Simulation summary

With optB88-vdW//r2SCAN+rVV10, we obtain for the reaction O-H* + Ru(tmm)(CO)3 → O-Ru(CO)3(tmm·H)* (Ru(tmm)(CO)3 = tricarbonyl(trimethylenemethane)ruthenium) at a full inhibitor layer of trimethoxy(propyl)silane (bound by Si(nPr)(OMe)3 + H* → SiC5H13O2* + CH4O; 2.8 per nm²) on amorphous SiO₂ with 4.1 OH/nm² (slab cell with a surface area of 1.45 nm²) (remark: not checked against measurements; from a constrained structure, not a true saddle; one patch of a glass that a learned potential made; the slab has a lower form; the true top may be higher) an E_TS relative to the separated reactants of 1.62 eV, an energy barrier with respect to the adsorbed state of 2.23 eV and a shift of the transition-state energy by the inhibitor, inhibited less uninhibited surface, each at its best site of 1.72 eV.
With ωB97X-D3(BJ), we obtain for gaseous Hf(SiCl2F)F3 a molecular dipole moment of 0.72 D.